DFT results

When monoclinic Al2INaS3 [Cm] is calculated with DFT (PBEsol), the E_f is -1.10 eV per atom.
We ran MACE-MPA-0 (machine-learned potential) on tetragonal AuGa2Ti [P4/mmm] and found that its E_f is -0.42 eV per atom.
When orthorhombic AlAs2Ga5P4 [Pmm2] is calculated with DFT (PBEsol), the E_f is -0.40 eV per atom.
When rhombohedral LaNSSr [R3m] is calculated with PET-MAD-S 1.6 (machine-learned potential), the E_f is -1.95 eV per atom.
We ran OFR2 on orthorhombic GaLa2Rh [Amm2] and found that its E_f is -0.68 eV per atom.
We ran DFT (r2SCAN) on monoclinic CrNi10V [C2/m] (remark: doubtful) and found that its E_f is -0.05 eV per atom.
We ran SCAN+rVV10 on rhombohedral AlNi2Sr [R-3m] and found that its E_f is -0.36 eV per atom.
When rhombohedral ordered PbS0.25Te0.75 [R3m] is calculated with DFT (r2SCAN), the E_f is -0.36 eV per atom.
We ran DFT (PBEsol) on trigonal Au9HfNb2 [P-3m1] (remark: doubtful: a missing or small moment may come from starting with too little spin, or none) and found that its E_f is 0.06 eV per atom.
When tetragonal ErFSe [P4/nmm] is calculated with DFT (r2SCAN), the E_f is -2.93 eV per atom.
When tetragonal CdP2 [I4_122] is calculated with DFT (PBEsol), the E_f is -0.10 eV per atom.
We ran DFT (PBEsol) on Ni3GaSi2 [P6/mmm] and found that its E_f is -0.53 eV per atom.